{"compound": "TiMo2(110) slab", "space_group": "I4/mmm, tetragonal", "system": "film thickness 8.8 Å", "method": "MVS", "work function [eV]": 4.56}
{"compound": "Cs2MgCdAs2", "space_group": "P-4m2, tetragonal", "method": "r2SCAN", "G_VRH [GPa]": 15.63, "modulus of elasticity (Hill average) [GPa]": 37.83, "C11 [GPa]": 57.84, "C12 [GPa]": 9.07, "C13 [GPa]": 12.71, "C33 [GPa]": 24.63}
{"compound": "CoAu5", "system": "(101) film, about 11 Å thick ({331} on the underlying cubic axes), with Ag for the outermost Au", "method": "PBEsol", "magnetic moment per atom [μB per atom]": 0.31}
{"compound": "HfNb5C4", "space_group": "P-1, triclinic", "system": "neutral C vacancy (V_C) (next to 1 Hf and 5 Nb), 30-atom cell, μi = μi(pure element)", "method": "r2SCAN", "formation energy [eV]": 2.84}
{"compound": "TaNb2Mo3(110) slab", "space_group": "P4/mmm, tetragonal", "system": "film thickness 4.5 Å", "method": "HSE06", "computed band-gap energy [eV]": 0.00}
{"compound": "RuWO5", "space_group": "Pmma", "system": "(110) surface, 4.0 Å film", "method": "r2SCAN+rVV10", "E_surf [J m-2]": 1.60}
{"compound": "SnPtO4(010) slab", "space_group": "Cmmm, orthorhombic", "system": "film thickness 13.2 Å", "method": "HISS+SOC", "CBM depth below vacuum [eV]": 6.38}
{"compound": "CaMnF6(001) slab", "space_group": "Fm-3m, cubic", "system": "film thickness 8.1 Å", "method": "PBEsol", "magnetic moment per atom [μB per atom]": 0.38}
{"compound": "Sc3As2Te", "space_group": "P63/mmc, hexagonal", "system": "neutral As vacancy (V_As), 48-atom cell, μi = μi(pure element)", "method": "PBEsol", "formation energy [eV]": 3.83}
{"compound": "Sc4GeS3", "system": "(100) film, thickness ≈ 8 Å, Y substituted for the outermost Sc", "method": "HSE06", "remark": "doubtful", "DOS near EF (about ±0.2 eV) [states/eV per atom]": 0.239}
{"compound": "rocksalt columbium carbide", "system": "P dopant on a C site (P_C), site fraction 1/16", "method": "PBEsol", "DOS near EF (about ±0.4 eV) [states/eV per atom]": 0.346}
{"compound": "LuSeO3Cl(010) slab", "space_group": "Pnma, orthorhombic", "system": "film thickness 3.4 Å", "method": "HISS", "computed band-gap energy [eV]": 6.86}
{"compound": "BaIrRhCu", "space_group": "R3m, rhombohedral", "system": "Ru dopant on an Ir site (Ru_Ir), site fraction 1/8", "method": "r2SCAN", "lattice constant a [Å]": 4.363, "c [Å]": 16.54, "mean distance between the dopant and its 6 nearest neighbours [Å]": 2.541, "relative change in volume per atom [%]": 0.081}
{"compound": "PdTeO3", "space_group": "P21/m, monoclinic", "system": "sheet, 1 monolayer", "method": "r2SCAN+rVV10", "ionization potential [eV]": 4.78}
{"compound": "InCoSb", "space_group": "F-43m, cubic", "system": "neutral antisite In on the Co sublattice (In_Co), 24-atom cell, μi = μi(pure element)", "method": "r2SCAN+rVV10", "formation energy [eV]": 1.25}
{"compound": "HfTiZnGa", "space_group": "I-4m2, tetragonal", "method": "OFR2", "remark": "doubtful: it includes the strain energy of another functional's geometry", "ΔEf [eV/atom]": -0.35}